{"formula": "cleavage of the Si–O bond in Si(CH3)(OH)2-OSiH3, a molecular model of low-k organosilicate glass, by the F⁻ ion in water", "case": "associative attack at 1 molar etchant, with 3 more water molecules included explicitly", "xc": "LC-ωPBE-D3(BJ)/SMD//B3LYP-D4", "remark": "this method missed its lab check", "Gibbs energy of the reactant complex relative to the separated reactants (25 °C) [kJ/mol]": 23.8, "Gibbs energy of the first transition state relative to the separated reactants (Si-F forms, 25 °C) [kJ/mol]": 68.0, "Gibbs energy of the intermediate relative to the separated reactants (adduct, 25 °C) [kJ/mol]": 52.4, "Gibbs energy of the second transition state relative to the separated reactants (Si-O breaks, 25 °C) [kJ/mol]": 74.8, "Gibbs energy of the product complex relative to the separated reactants (25 °C) [kJ/mol]": 42.8}
{"formula": "CuAl(111) surface", "sg": "C2/m", "case": "outer planes as cut: AlCu/Cu/Al2/Cu2 at depths of 0.0/0.3/1.1/1.4 Å, axes: 12.1 × 4.1 × 6.9 Å", "xc": "rev-vdW-DF2", "remark": "not checked against measurements", "work function [eV]": 4.6}
{"formula": "cubic Laves phase Al2Lu", "case": "DFT-r2SCAN optimised crystal structure", "xc": "r2SCAN", "product ρλ of resistivity and mean free path (constant mean free path) [×10⁻¹⁶ Ω m²]": 14.1}
{"formula": "elementary step CHOH* + * → CH* + OH* on tetragonal WSi2(112) with Si termination", "xc": "r²SCAN+rVV10//rev-vdW-DF2", "remark": "not checked against measurements; the surface itself rearranges", "reaction energy (each species adsorbed separately) [eV]": -2.10}
{"formula": "suspended 3-cation-layer-thick membrane cut parallel to the (110) plane of polar orthorhombic HfO2 (Pmn2_1)", "case": "Miller indices referred to a 3.4 × 5.1 × 3.8 Å cell, clean surface", "xc": "r²SCAN+rVV10", "remark": "not checked against measurements", "spacing between cation layers 1 and 2 (counted from the surface, mean of both faces) [Å]": 2.805}
{"formula": "a free-standing (100) film of 6 cation layers cut from monoclinic (P21/c) ZrO2", "case": "with 2 × (O replaced by NH) on each face per 28 Å² cell", "xc": "HSE06 on r²SCAN+rVV10 geometries", "remark": "not checked against measurements; sensitive to the arrangement of H; the k-mesh can miss a band edge", "ionisation energy (mean of both faces) [eV]": 6.37, "electron affinity (mean of both faces) [eV]": 1.59, "theoretical band gap (counting any surface states) [eV]": 4.8}
{"formula": "reaction Al(CH2CHCH2)(N(CH3)2)2* → Al(CH2CHCH2)(N(CH3)2)* + N(CH3)2* on Al/Rh-terminated RhAl(110)", "xc": "RPBE//rev-vdW-DF2", "activation barrier from the adsorbed reactant [eV]": 0.74, "energy of the transition state relative to the gas-phase reactant [eV]": -0.33}
{"formula": "SiC", "sg": "F-43m", "case": "Bi solute atom at an Si lattice site, coherent TB on (111),, rotational twin, defect charge q = +1", "xc": "r2SCAN", "remark": "not checked against measurements", "segregation energy (on the site nearest the fault plane, negative if bound, from the side of the polar fault on which the guest's energy is lower) [eV]": 0.058, "segregation energy (on the lowest site near the fault, negative if bound, from the side of the polar fault on which the guest's energy is lower) [eV]": 0.000}
{"formula": "reaction Rh(acac)(CO)2* → Rh(acac)(CO)* + CO* on Rh(111)", "case": "acac: acetylacetonate", "xc": "optB88-vdW//rev-vdW-DF2", "remark": "the same calculation in rev-vdW-DF2 missed its lab check", "activation barrier from the adsorbed reactant [eV]": 0.25, "energy of the transition state relative to the gas-phase reactant [eV]": -3.02}
{"formula": "the gas-phase dissociation Pt(CO)2(CNMe) → Pt(CO)(CNMe) + CO", "case": "CNMe: methyl isocyanide", "xc": "B2GP-PLYP-D3(BJ)//ωB97X-D3(BJ)", "remark": "not checked against measurements", "bond dissociation energy at 0 K [eV]": 0.87}
{"formula": "SiO2 on the polar planes of GaN", "case": "Si atom (bonded to 3 O at 1.60 to 1.66 Å and 1 Ga at 2.62 Å; 1.5 Å from the defect's centre; 1.8 Å into the amorphous SiO2 from the interface at the Ga face (0001) of GaN) at an O vacancy (charge 0; 1.2 Å into the amorphous SiO2 from the interface at the Ga face (0001) of GaN) in a stack", "xc": "r²SCAN ΔSCF on HSE06 geometries", "remark": "atoms' shifts narrowly missed their lab check; one small model of the interface; the frozen core made Si's shifts 12% too large in test molecules", "core-level Si 2p binding-energy shift (relative to the mean line inside the amorphous SiO2 without the defect) [eV]": -1.46}
{"formula": "amorphous In-Ga-Zn oxide (In:Ga:Zn = 2:2:1)", "case": "O atom (neighbours Zn at 2.05 Å (which has 4 O), In at 2.14 Å (6 O), In at 2.15 Å (5 O), In at 2.18 Å (6 O)), defect-free, quenched sample 8", "xc": "LAK ΔSCF on r²SCAN geometries", "remark": "not checked against measurements; a learned potential made the glass", "core-level O 1s binding-energy shift (relative to its element's mean in the defect-free film) [eV]": -0.16}
{"formula": "gas-phase dissociation ScI2(OH)⁺ (rearranged) → ScI2⁺ + OH", "xc": "ωB97M-V//ωB97X-D3(BJ)", "remark": "not checked against measurements", "dissociation energy at 0 K [eV]": 3.60}
{"formula": "gas-phase dissociative ionization e⁻ + RuCpH(CO)2 → RuH(CO)2 + Cp⁺ + 2 e⁻", "xc": "B2GP-PLYP-D3(BJ)//ωB97X-D3(BJ)", "remark": "not checked against measurements", "thermochemical threshold energy at 0 K [eV]": 13.18}
{"formula": "the gas-phase reaction ZnH(OiPr) → ZnH(OH) + propene", "xc": "PBE0-D3(BJ)", "remark": "not checked against measurements", "reaction enthalpy at 298 K [kJ/mol]": 63.7, "reaction entropy at 298 K and 1 bar [J/(mol K)]": 167}
{"formula": "amorphous oxide of Ga and Zn in the atomic ratio 2:1", "case": "O atom (bonded to 2 Ga and 1 Zn at 1.87 to 2.08 Å) (the higher in coupling of 2 such), undefected host, quenched structure no. 1", "xc": "r2SCAN", "remark": "such values missed their lab check; a learned potential made the glass", "quadrupole coupling C_Q of ¹⁷O [MHz]": 5.51, "field-gradient asymmetry η": 0.48}
{"formula": "bcc Mo(110)/Mo(110) interface with 28.5 × 10¹⁴ O atoms/cm² between the two sides", "case": "lower layer first, close-packed rows parallel", "xc": "r²SCAN + Landauer transport", "remark": "this method missed its lab check on sharp joins of pure metals; an idealized interface; a lower structure may exist", "specific resistance [fΩ m²]": 13.6, "mean electron reflection probability [%]": 94.0, "Landauer conductance per area [×10¹⁵ S/m²]": 0.06903}
{"formula": "C6* (ring) → C6* (chain) on NiSi2(111) (Si-terminated)", "case": "chain-C6: a chain of bare carbon atoms, ring-C6: a ring of bare carbon atoms", "xc": "rev-vdW-DF2", "C-C distance in the transition state (breaking bond) [Å]": 1.99, "magnitude of the transition state's imaginary frequency (rigid slab) [cm-1]": 420, "net Bader charge on the adsorbate in the transition state [e]": -2.86, "zero-point correction to the forward barrier [eV]": -0.07}
{"formula": "surface reaction RhF5* → RhF4* + F* on the Si-terminated MnP-type RhSi(011) surface (axes b < a < c)", "xc": "optB88-vdW//rev-vdW-DF2", "remark": "this method puts whole depositions too far uphill", "reaction energy (each species adsorbed separately) [eV]": -2.30}
{"formula": "diamond-cubic Ge", "sg": "Fd-3m", "case": "Ir on Ge's site", "xc": "HSE06", "remark": "an unsure finite-size correction; this method missed its lab check on levels", "zero phonon line (hole capture at charge -1) [eV]": 0.40}
{"formula": "a-Al2O3 (7.2 OH/nm²)", "case": "reaction O-[C6H15Si]* + MoCl5 → O-MoCl4* + [C6H15Si]Cl at a full inhibitor layer of butyl(dimethylamino)dimethylsilane (bound by SiMe2(nBu)(NMe2) + H* → SiC6H15* + C2H7N; 2.7 per nm²), 1.11 nm² surface unit cell", "xc": "r²SCAN+rVV10", "remark": "an unconfirmed saddle; one patch of a glass that a learned potential made; the slab has a lower form", "reacting Si-Cl distance at the transition state [Å]": 2.47, "reacting Mo-O distance at the transition state [Å]": 1.93, "reacting Si-O distance at the transition state [Å]": 2.15, "reacting Mo-Cl distance at the transition state [Å]": 2.41}
{"formula": "the gas-phase dissociative electron attachment e⁻ + CaH2 → CaH + H⁻", "xc": "r²SCAN-D4//ωB97X-D3(BJ)", "remark": "not checked against measurements", "thermochemical threshold energy at 0 K [eV]": 1.77}
{"formula": "tetragonal (P42/nmc) ZrO2 with La on 12.5% of the cation sites, Si on 6.25% of the cation sites and compensating vacancies on 3.12% of the O sites", "case": "stress-free, one quasi-random Zr26La4Si2O62 cell", "xc": "HSE06 on r²SCAN+rVV10 geometries", "remark": "not checked against measurements; the tetragonal cell is distorted, and is tetragonal only on average", "theoretical band gap (counting any defect levels) [eV]": 5.3}
{"formula": "Sc-substituted polar orthorhombic Hf0.5Zr0.5O2 with Sc on 6.25% of cation sites and 1.56% of the O sites vacant to compensate it", "case": "(111) layer strained biaxially by 0%, random alloy modelled by a single Hf15Zr15Sc2O63 SQS, no domain walls, long axis as 1 and polarization direction as 3, fluorite taken as the nonpolar reference", "xc": "r2SCAN", "remark": "not checked against measurements", "piezoelectric constant d33,f of a clamped film (along its normal) [pm/V]": -1.64}